## substitutional Sn on Si site 2 (1 Zr and 4 Si neighbors) in layer 2 of the a-Zr0.50Si0.50/Si interface (sample 2)
HSE06+SOC results
segregation energy from the bulk: -0.305 eV
shift of the electron barrier: 0.0158 eV

## Σ27(115) grain boundary in Rh with Cl in hole 1 and O in hole 3 and Si for its tight atom
PET-MAD (a learned potential) results
segregation energy per defect: -1.29 eV
boundary energy: -2.04 J/m²
excess volume: 1.91 Å